Simulation summary

Within PBEsol ΔSCF on r2SCAN+rVV10 geometries, a Xe atom (bonded to 2 F) of intact adsorbed XeF2 on surface-fluorinated (-111)-oriented monoclinic HfO2 (fluorine areal density 18.3 nm⁻²) (at a coverage of 0.76/nm²) (remark: not checked against measurements; the surface is metastable, as it has a lower form; a bond of the surface opens; less sure, as electrons probably drifted into a level that the hole pulls down) is found to have a ΔBE(Xe 3d5/2) vs. gas-phase XeF2 (reference Xe bonded to 2 F) of -0.06 eV. Within RPBE//rev-vdW-DF2, SiH3N(CH3)2 adsorbed on Sc/Si-terminated ScSi(010) (axes c < a < b) (remark: the same calculation in rev-vdW-DF2 missed its lab check; some starts fell apart, so it may be short-lived) is found to have an adsorption energy (negative values indicate binding) of -0.61 eV and a formation energy referenced to gas-phase CH4, NH3, SiH4 and H2 of 1.52 eV. Within HSE06 ΔSCF on r2SCAN geometries, Ga at the Zr position adjacent to a missing O atom in monoclinic zirconia (No. 14) (charge -3, on the O site with 3 Zr at 2.05 to 2.16 Å, atom: Ga with 2 O at 1.89 to 2.46 Å and 1 Zr at 2.75 Å, part of the defect) (remark: such values missed their lab check, which had only other elements) is found to have a Ga 2p core-level binding energy shift relative to substitutional Ga on the Zr site in charge state -1 of -1.52 eV. Within r2SCAN+rVV10, ZnEt2 adsorbed on chlorinated α-Al2O3(0001), with 5.1 terminal Cl and 5.1 bridging OH per nm² (molecularly adsorbed at 0.73 per nm²) (remark: not checked against measurements) is found to have an E_ads (negative for stable adsorption) of -0.34 eV. (V_O + H) near the interface of amorphous SiO2 with overlying monoclinic HfO2(001) (d = 2.5 Å from interface 1 into m-HfO2) was studied in hybrid DFT (HSE06) (remark: one site in one model; the passivant doesn't stay bonded at the defect; its depth differs with its charge), where its total spin magnetization in charge state +3 equals 0.00 Bohr magnetons, its shortest bond length of the H atom, to O, charge state +3 equals 0.978 Å and its IAO atomic charge of H for the defect in charge state +3 equals 0.40 e. Within hybrid DFT (HSE06), Be on Ga's site next to Be on Ga's site in wurtzite GaN (P63mc) (charge -1, spin 1/2, about Cs symmetry, nucleus: N with 4 Ga at 1.94 to 1.96 Å, 3.0 Å from the atom with the most spin, mean of 2 alike) is found to have an isotropic part of the nitrogen-14 hyperfine tensor of 3.70 MHz, a ¹⁴N dipolar HFCC A_dip (A∥ = A_iso + 2A_dip) of 1.79 MHz, a C_Q(¹⁴N) of -0.11 MHz, a quadrupolar asymmetry parameter η_Q of 0.72, a spin-up minus spin-down electron count in the atom's Voronoi cell of 0.030 electrons and a s contribution to the site's PAW-sphere spin magnetisation of 0.002 electrons. An O atom (bonded to 2 In and 2 Ga; 3.99 Å from the defect) at an O vacancy (charge +2; the missing O was bonded to 4 In; nearest metals In at 2.1 Å, In at 2.2 Å, In at 2.2 Å, In at 2.2 Å and Ga at 3.4 Å) in In-Ga-O in the amorphous phase (In:Ga at. ratio 1:1) was studied in HSE06 on r2SCAN geometries (remark: such values missed their lab check; a learned potential made the glass), where its NQCC C_Q for ¹⁷O equals -3.60 MHz. A suspended 1.52 nm diameter [100]-oriented nanowire of osmium monosilicide (No. 221) (42 atoms/cell, cell formula Os21Si21, 300 K, I ∥ wire axis) was studied in PBEsol + non-self-consistent spin-orbit coupling on rescaled r2SCAN geometries (remark: not checked against measurements), where its ballistic conductance for a Fermi level shift of -0.2 eV equals 14.7 G₀, its ballistic conductance for a Fermi level shift of -0.1 eV equals 14.8 G₀, its ballistic conductance for a Fermi level shift of +0.1 eV equals 12.3 G₀ and its ballistic conductance for a Fermi level shift of +0.2 eV equals 12.3 G₀. Within LAK ΔSCF on r2SCAN geometries, a Ga atom (neighbours O at 1.81, 1.84, 1.85 and 1.85 Å; nearest metal In at 3.07 Å; 2.44 Å from the defect) at interstitial H (charge +1; as a hydroxyl; nearest metals Ga at 2.4 Å, In at 2.8 Å, Ga at 2.8 Å, In at 3.0 Å and Ga at 3.1 Å) in amorphous In-Ga oxide (In:Ga = 1:2) (remark: not checked against measurements; a learned potential made the glass; without the cell's charged background, about 0.2 eV higher per unit of positive charge) is found to have a Ga 2p core-level shift (CLS) from the mean Ga binding energy in the pristine film of 0.12 eV. Within G0W0@ωB97X-D3(BJ)//ωB97X-D3(BJ), gaseous GaMe2(CH2SiMe3) (name: dimethyl(trimethylsilylmethyl)gallium) (remark: not checked against measurements) is found to have a vertical ionization energy from occupied level 14 (counted from the HOMO, degenerate levels as one) of 23.0 eV and a vertical ionization energy from occupied level 15 (counted from the HOMO, degenerate levels as one) of 25.2 eV. Within HSE06 on r2SCAN geometries, a Zn atom (bonded to 5 O; 2.70 Å from the defect) at interstitial H (charge -1; as a hydroxyl; nearest metals Zn at 2.6 Å, Zn at 2.6 Å, Zn at 2.6 Å, Ga at 2.7 Å and Zn at 2.7 Å) in amorphous InGaZnO_x (In/Ga/Zn molar ratio 1/3/6) (remark: such values missed their lab check; a learned potential made the glass; metals trap two of the electrons, and in HSE06 such forms are almost never as stable as charge +1; includes a lasting rearrangement of the glass) is found to have a C_Q(⁶⁷Zn) of -14.4 MHz. Within binary-encounter-Bethe (BEB) theory on Hartree-Fock orbitals with an ωB97M-V threshold, gaseous SO2Cl2 (name: sulfuryl chloride) (remark: this method missed its lab check) is found to have a peak value of the total electron ionisation cross-section Q_ion of 10.0 Å². Within rev-vdW-DF2, surface-bound MoO(OH)Br2 on silicon-terminated Mo5Si3(110) (remark: some starts fell apart, so it may be short-lived) is found to have a shortest adsorbate-to-substrate Mo–Si bond distance of 2.45 Å, a shortest adsorbate-surface Mo-Mo bond length of 2.89 Å, a shortest adsorbate-to-substrate Br–Mo bond distance of 2.64 Å, a shortest adsorbate-to-substrate O–Si bond distance of 1.75 Å, a shortest adsorbate-to-substrate O–Mo bond distance of 1.99 Å and a largest Mo-Br bond length inside the adsorbate of 2.93 Å. Within harmonic transition-state theory on RPBE//rev-vdW-DF2, the dissociation of adsorbed CH3CH2I into adsorbed CH2CH2I and H on Mo(110) with 1.7 preadsorbed ethylbenzene molecules per nm² (1.75 nm² cell, PhEt: ethylbenzene) (remark: the layer rearranges into a higher form than its reference, and a lower one may exist; the search may have missed a lower arrangement of the layer; the saddle is mainly another motion than the bond's breaking; may be too fast, as any rise to the separated fragments isn't counted; a reactant or product has no intact minimum; further bonds break past the saddle) is found to have a log10 k_f(200 °C) in s⁻¹ of 6.4, a log10 k_f(300 °C) in s⁻¹ of 7.4 and a log10 k_f(400 °C) in s⁻¹ of 8.2. Within DFT (r2SCAN), a single interstitial W atom in a-Si3N4 (defect charge +4, energetically preferred site of each cell, arithmetic mean over cells) (remark: a learned potential made the glass; the guest binds to a flaw of the glass in some cells) is found to have a W Bader charge of 2.02 e and a total magnetic moment of 1.5 Bohr magnetons. Within hybrid DFT (HSE06), a Si dangling bond (backed by two Si and one Ge, a model of the Pb1 centre) near the interface of SiO2 on Si0.5Ge0.5(001) strained to Si (1.0 Å into the Si0.5Ge0.5 from interface 1, total charge 0, reaction: Si• + H2O → Si-OH + H) (remark: one path at one site in one model; the bonds that change differ from those named; the released atom ends up bonded, not free; an end point may not be fully relaxed; the products have a lower arrangement; the end differs between HSE06 and r2SCAN; not checked against measurements) is found to have a barrier height for the reverse reaction of 1.22 eV and an energy change of the reaction (products minus reactants) of 0.57 eV. Zn diffusion by exchange with a vacancy in Al3Ni2 (No. 164) (substitutional on the Al site, paired with an Al vacancy, chemical potentials limited by the elemental phases or spontaneous vacancy formation, competing compounds neglected) was studied in PBEsol on r2SCAN geometries (remark: the same calculation in r2SCAN missed its lab check; an upper bound; diffusion in real samples may be far faster), where its Ni-rich activation energy for diffusion via equilibrium vacancies equals 2.74 eV and its Al-rich activation energy for diffusion via equilibrium vacancies equals 3.78 eV. Within transition-state theory on RPBE with r2SCAN+rVV10's prefactor, a single Al adatom at a B-type step on Al(111) with Mg in every other edge site (remark: the same calculation in r2SCAN+rVV10 missed its lab check on barriers; the added element's arrangement is assumed; the prefactor is assumed, and may be tenfold off; only a scale, as the barrier is under 3 kT) is found to have an exchange-mediated step-descent rate per path, 25 °C of 1.2e+12 s⁻¹, an exchange-mediated step-descent rate per path, 100 °C of 1.4e+12 s⁻¹, an exchange-mediated step-descent rate per path, 250 °C of 1.6e+12 s⁻¹ and an exchange-mediated step-descent rate per path, 400 °C of 1.7e+12 s⁻¹. An Al atom (bonded to 5 O at 1.82 to 1.92 Å; 4.6 Å from the defect's centre; 2.2 Å into the amorphous Al2O3 from the interface) at an O vacancy with added H (charge +3; 2.6 Å into the amorphous Al2O3 from the interface) in a stack of amorphous InGaZn4O7 with an amorphous Al2O3 overlayer was studied in r2SCAN ΔSCF on HSE06 geometries (remark: atoms' shifts narrowly missed their lab check; one small model of the interface; includes a wider rearrangement of the stack; atoms move off their sites; the passivant doesn't stay bonded at the defect; the frozen core made Al's shifts 12% off in test molecules), where its Al 2p XPS peak shift toward higher binding energy from the average position inside the amorphous Al2O3 before the defect is introduced equals 0.53 eV. Within DFT (r2SCAN), zirconium nitride (No. 225) (stretched along [111] with all other stress components relaxed to a constant 2 GPa hydrostatic tension, stress and strain in excess of their hydrostatic values) is found to have a d(Zr–N) of the most stretched bond at tensile strain ε = 12.5% of 2.358 Å, a d(Zr–N) of the most stretched bond at tensile strain ε = 15% of 2.374 Å and a d(Zr–N) of the most stretched bond at tensile strain ε = 17.5% of 2.392 Å. Within DFT (r2SCAN), As at the O position in lead zirconate (No. 55) (Wyckoff position 4e, coordinated by 2 Zr and 2 Pb at an average distance of 2.33 Å) (remark: this charge state isn't settled) is found to have a Bader charge of the As atom in charge state +7 of 2.22 e, a Bader charge of the As atom in charge state +5 of 1.37 e, a Bader charge of the As atom in charge state +4 of 1.09 e and a Bader charge of the As atom in charge state -1 of -1.20 e. Vanadium at the Ga position in monoclinic gallium oxide (minimum-energy configuration at every charge state) was studied in hybrid DFT (HSE06) (remark: the supercell may bias an open shell's anisotropy; not checked against measurements), where its lowest principal elastic dipole moment at charge 0 (positive sign: defect expands the lattice) equals 1.3 eV, its intermediate principal elastic dipole component, charge 0 (sign convention: positive = expansive) equals 1.9 eV and its largest eigenvalue of the defect force-dipole tensor at charge 0 (positive when the defect expands the lattice) equals 2.2 eV. The reaction 1/2 N2(g) → N(surface) on Si(100) slab with N surface coverage of 6.8 atoms per square nanometre, built from the bare p(2×2) surface with buckled dimers (lateral cell area of 1.18 nm²) was studied in RPBE//r2SCAN+rVV10 (remark: r2SCAN+rVV10 missed its lab check on metals; a rebuilt layer, which a real surface needn't reach), where its average reaction energy from zero to this coverage equals -0.83 eV and its average reaction energy from 3.4 per nm² to this coverage equals -0.82 eV. The etch step (*C)2(*CH)CH + Cl(g) → (*C)2(*CH)C• + HCl(g) (Cl• taking H) on diamond(100)-2×1 with two H per surface dimer, one on each atom (lateral cell area of 1.01 nm²) was studied in HSE06-D3(BJ)//r2SCAN+rVV10 (remark: this method missed its lab check on barriers; no saddle was found; semilocal DFT tends to lower or remove radicals' barriers; the gas has taken charge in one state, which semilocal DFT tends to put too low), where its energy barrier from the adsorbed state equals 0.74 eV.